Computed values

formula & symmetry & case & method & remark & formation energy per atom [eV atom⁻¹] \\
\hline
Ba$_3$SrLa$_4$N$_4$Se$_4$ & P1, No. 1 & - & DFT (r2SCAN) & - & -1.86 \\
NiCo$_2$Si$_2$ & Pmma, No. 51 & - & mBEEF & doubtful: it includes the strain energy of another functional's geometry & -0.40 \\
Nb5VIrAu & Pmm2 & - & SOGGA & - & -0.27 \\
RuIrO4 & I41md & - & hybrid DFT (HSE06) & - & -0.88 \\
HfAgCuIn & F-43m & - & MS1 & doubtful: it includes the strain energy of another functional's geometry & -0.16 \\
V2W6CN7 & P3m1 & - & DFT (PBEsol) & - & -0.60 \\
V$_3$Te$_2$ & I4/mmm, No. 139 & free-standing 2D crystal, 1 layer thick & MS-PBEl & doubtful: it includes the strain energy of another functional's geometry & -0.26 \\
Sc$_3$Zr & P4/mmm, No. 123 & - & DFT (r2SCAN) & - & 0.04 \\